Computed values

We ran PET-OMat-S (machine-learned potential) on cubic intermetallic CoCu4In (F-43m) (remark: not the ground state; without LO-TO splitting) and found that its top zone-centre optical mode is 351 1/cm.
When Ni2VPO7 (Cm) is calculated with HSE06, the net spin moment is 0.36 Bohr magnetons per atom.
When monoclinic rubidium lead iodide Rb2PbI4 (C2/m) is calculated with PBEsol, the bulk modulus K is 12 GPa.
We ran HSE06 on tetragonal Ta2V2GeSi (P4mm) (remark: without LO-TO splitting) and found that its top zone-centre optical mode is 433 1/cm.
When tetragonal Zn4As2IBr (I-4) (under biaxial strain of +1.6% in the (100) plane) is calculated with r2SCAN, the low-frequency dielectric constant is 17.8.
We ran HSE06 on LiCuGa2Se2S2 (C2) (+2.4% biaxial strain in the (010) plane) and found that its lowest optical-branch frequency at the BZ center (negative for an imaginary mode) is 72.76 1/cm.
We ran HSE06 on Ca2CdO3 (P-3m1) and found that its calculated energy band gap is 3.92 eV.
We ran MACE-MPA-0 (machine-learned potential) on CoNi2Ga (P4/mmm) (-2% uniaxial strain along [001]) (remark: without LO-TO splitting) and found that its top zone-centre optical mode is 249 1/cm.
We ran r2SCAN+D3(BJ) on triclinic Hf2TeSeS8 (P-1) and found that its volume is 22.8 Å^3/atom.
When orthorhombic Al4NAs3 (Amm2) (under biaxial strain of +1% in the (010) plane) is calculated with HSE06 (remark: without LO-TO splitting), the top zone-centre optical mode is 561 1/cm.
We ran PBEsol on monoclinic In4B2N4AsP (Cm) and found that its volume is 14.4 Å^3/atom.
We ran PBEsol on RbCsHgTe (F-43m) and found that its lowest optical-branch frequency at the BZ center (negative for an imaginary mode) is 31.16 1/cm, its mean high-frequency relative permittivity is 6.590, its n_avg (long-wavelength limit, mean over directions) is 2.567 and its ne − no is 0.000.